Compound; Space group; Case; Method; Remark; Result
bare monoclinic HfO2(-111); -; "etch step *OH + *OH → *O + H2O(g) (H2O forming from OH and a neighbouring OH; once the site has reacted with 2 HF), 1.31 nm² cell"; RPBE//r2SCAN+rVV10; "not checked against measurements; a higher saddle may lie on the way; the initial surface may have a lower form; the reference surface relaxed to a lower form; the saddle covers only a later part of the step"; activation barrier 1.43 eV
the gas-phase reaction TaCl5(AsH3) → TaCl5 + AsH3; -; -; a collision-limit estimate on ωB97M-V//PBE0-D3(BJ); not checked against measurements; log10 of an upper bound on the high-pressure rate constant in s⁻¹ (200 °C) 12.3
surface reaction HI_ad → H_ad + I_ad on Rh(111) in the presence of 7.0 preadsorbed Cl per nm²; -; 1.01 nm² of surface per periodic cell; harmonic transition-state theory on r2SCAN+rVV10//rev-vdW-DF2; "the same calculation in rev-vdW-DF2 missed its lab check on clean surfaces' barriers; an adsorbed state may be short-lived; the slab's lower magnetic state isn't used"; "log10 of the forward rate constant in s⁻¹ (200 °C) 11.0; log10 of the forward rate constant in s⁻¹ (300 °C) 11.4; log10 of the forward rate constant in s⁻¹ (400 °C) 11.7"
O vacancy with added NH near the interface of monoclinic HfO2(001) on amorphous SiO2; -; 2.0 Å from interface 1 on the amorphous SiO2 side; HISS; "one site in one model; shallow levels aren't counted; includes a wider rearrangement of the stack; a more oxidized form may be more stable"; "stable charge with the Fermi level at the VBM of monoclinic HfO2 4 e; stable charge with the Fermi level at the CBM of monoclinic HfO2 0.00 e"
amorphous InGaZnO4; -; reaction Zn-O + CH3OH → Zn-OCH3 + H-O of one molecule with one Zn-O bond, lowest found in a search over such bonds; r2SCAN+rVV10; "barely checked against measurements; a learned potential made the glass; probably about 0.2 eV too low, to judge by coupled cluster on molecules; the search is unsure in glasses with a metal; the molecule may have easier ways to react; a higher saddle may lie on the way"; transition-state energy (relative to the free gas and the empty glass) 0.76 eV
B2Hf; #191; Ir-on-Hf substitution (Ir_{Hf}), rich limits from the elemental reference phases or the onset of spontaneous vacancy formation, neglecting secondary compound phases; RPBE on r2SCAN geometries; "not checked against measurements; may not be converged with the cell's size"; "solution energy (Hf-rich, Ir from bulk Ir) 5.19 eV; solution energy (B-rich, Ir from bulk Ir) 2.25 eV"
amorphous In-Ga mixed oxide with a molar In-to-Ga ratio of 3:1; -; "H atom (of a hydroxyl; nearest O at 0.984 and 2.61 Å; its O has Ga at 1.95 Å (which has 6 O), In at 2.18 Å (6 O); H at 1.48 Å) at two interstitial H from a split H2 (charge 0; as one H on metal and a hydroxyl; the metals nearest to either H are In at 1.9 Å, In at 2.4 Å, Ga at 2.4 Å, In at 2.5 Å and In at 2.9 Å)"; DFT-r2SCAN; "such values missed their lab check, which had only other elements; a learned potential made the glass"; "quadrupole coupling C_Q of ²H 0.240 MHz; field-gradient asymmetry η 0.12"
three-coordinate N bonded to three Si atoms in place of a dangling-bond Si near the Si2N2O/Si(001) boundary; -; at a depth of 1.0 Å in the Si from interface 2; HISS; "one site in one model; one charge is only metastable; the same calculation in HSE06 missed its lab check"; transition level above valence band of Si (-1/-2) 1.93 eV
gaseous BH3(thf); -; name: trihydrido(tetrahydrofuran)boron; binary-encounter-Bethe (BEB) theory on G0W0 levels//ωB97X-D3(BJ); not checked against measurements; "total electron-impact ionization cross section at 100 eV 15.0 Å²; total electron-impact ionization cross section at 200 eV 12.0 Å²; total electron-impact ionization cross section at 500 eV 7.03 Å²; total electron-impact ionization cross section at 1000 eV 4.27 Å²"
phosphorus-doped InAs (F-43m) with a dopant concentration of 5.6×10²⁰ atoms/cm³ (3.12% of the arsenic replaced); -; neutral dopants in a periodic supercell, lattice constants fixed at the undoped r2SCAN+rVV10 values, without SOC; DFT-r2SCAN; not checked against measurements; "band velocity relative to the undoped band's (corrected for the array's band folding, conduction band, at the level that one electron per dopant would reach) 0.99; spectral weight kept by the unfolded band (conduction band, at the level that one electron per dopant would reach) 100 %; share of the band on P (conduction band, at the level that one electron per dopant would reach) 1.3 %; share of the band on the replaced atom before doping (conduction band, at the level that one electron per dopant would reach) 1.1 %"
beta-Si3N4; P63/m; Ag on Si's site, charge +1, spin 2, about Cs symmetry, nucleus: N with 2 Si at 1.69 to 1.71 Å and 1 Ag at 2.02 Å, 3.35 Å from the atom with the most spin, mean of 2 alike; DFT-HSE06; the ground state is unsure; net p spin on the atom (in its PAW sphere) 0.392 electrons
N diffusion along the symmetric tilt grain boundary of hcp Ru with boundary plane (20-21) and tilt axis [1-210]; -; -; DFT-PBEsol; the same calculation in r2SCAN missed its lab check; "activation energy including any defect formation (along [1-210]) 0.96 eV; activation energy including any defect formation (along [10-1-4]) 2.34 eV; activation energy in the easiest direction minus the bulk's -0.11 eV; activation energy in the easiest direction minus the bulk's, plus the segregation energy -1.42 eV"